DFT results

r²SCAN-D4//ωB97X-D3(BJ) gives the gas-phase dissociative electron attachment e⁻ + Ge(OH)(hfac) → Ge(OH)⁻ + hfac (hfac: hexafluoroacetylacetonato) (remark: not checked against measurements) a thermochemical threshold Eth(0 K) of 3.47 eV.

CCSD(T)//ωB97X-D3(BJ) predicts that the gas-phase dissociative ionization e⁻ + SeH(NEtMe) → Se(NEtMe) + H⁺ + 2 e⁻ (remark: not checked against measurements) has a thermochemical threshold Eth(0 K) of 16.36 eV.

B2GP-PLYP-D3(BJ)//ωB97X-D3(BJ) predicts that the gas-phase dissociative ionization e⁻ + GeCl3(NMe2) → GeCl2(NMe2) + Cl⁺ + 2 e⁻ (remark: not checked against measurements) has a thermochemical threshold Eth(0 K) of 16.64 eV.

CCSD(T)//ωB97X-D3(BJ) predicts that the gas-phase ion-pair formation e⁻ + GaMeI → GaMe⁺ + I⁻ + e⁻ (remark: not checked against measurements) has a thermochemical threshold Eth(0 K) of 6.56 eV.

B2GP-PLYP-D3(BJ)//ωB97X-D3(BJ) predicts that the gas-phase dissociative ionization e⁻ + Pt(cod) → Pt⁺ + cod + 2 e⁻ (cod: 1,5-cyclooctadiene) (remark: not checked against measurements; includes a large, rough spin-orbit shift) has a thermochemical threshold Eth(0 K) of 11.66 eV.

B2GP-PLYP-D3(BJ)//ωB97X-D3(BJ) gives the gas-phase dissociative electron attachment e⁻ + MoMe3 → MoMe2⁻ + CH3 (remark: not checked against measurements; a ground state's spin is unsure) a thermochemical threshold Eth(0 K) of 2.01 eV.

CCSD(T)//ωB97X-D3(BJ) gives the gas-phase dissociative electron attachment e⁻ + AlMe(SMe) → AlMe + SMe⁻ (remark: not checked against measurements) a thermochemical threshold Eth(0 K) of 0.48 eV.

CCSD(T)//ωB97X-D3(BJ) gives the gas-phase dissociative ionization e⁻ + AlMe2(NMe3) → AlMe2 + NMe3⁺ + 2 e⁻ (remark: not checked against measurements) a thermochemical threshold Eth(0 K) of 8.91 eV.

PBE0-D3(BJ)//ωB97X-D3(BJ) gives the gas-phase dissociative electron attachment e⁻ + SnMe3(OiPr) → SnMe3 + OiPr⁻ (remark: not checked against measurements) a thermochemical threshold Eth(0 K) of 1.76 eV.

r²SCAN-D4//ωB97X-D3(BJ) gives F⁻ formation from gaseous IrFCl3 by electron-induced ion-pair dissociation, leaving IrCl3⁺ (remark: not checked against measurements; a ground state's spin is unsure) a thermochemical threshold Eth(0 K) of 9.48 eV.

CCSD(T)//ωB97X-D3(BJ) gives the gas-phase dissociative ionization e⁻ + BMe2Et → BMe2⁺ + C2H5 + 2 e⁻ (remark: not checked against measurements) a thermochemical threshold Eth(0 K) of 10.33 eV.

PBE0-D3(BJ)//ωB97X-D3(BJ) predicts that the gas-phase dissociative ionization e⁻ + GeCl4(PMe3) → GeCl3(PMe3)⁺ + Cl + 2 e⁻ (remark: not checked against measurements) has a thermochemical threshold Eth(0 K) of 8.92 eV.

PBE0-D3(BJ)//ωB97X-D3(BJ) gives the gas-phase dissociative ionization e⁻ + MeCH=NH → CH3CHN⁺ (rearranged) + H + 2 e⁻ (parent molecule: ethanimine) a thermochemical threshold Eth(0 K) of 10.21 eV.

PBE0-D3(BJ)//ωB97X-D3(BJ) predicts that the dissociative attachment process e + GeCl3(OSiH3) → Cl⁻ + GeCl2(OSiH3) in the gas phase (remark: not checked against measurements) has a thermochemical threshold Eth(0 K) of 0.30 eV.

ωB97M-V//ωB97X-D3(BJ) predicts that the gas-phase dissociative ionization e⁻ + Fe(acac)2 → Fe(acac)⁺ + acac + 2 e⁻ (acac: acetylacetonato) (remark: not checked against measurements) has a thermochemical threshold Eth(0 K) of 10.98 eV.

r²SCAN-D4//ωB97X-D3(BJ) gives I⁻ formation from gaseous IrI(CO)2 by electron-induced ion-pair dissociation, leaving Ir(CO)2⁺ (remark: not checked against measurements; a ground state's spin is unsure) a thermochemical threshold Eth(0 K) of 8.54 eV.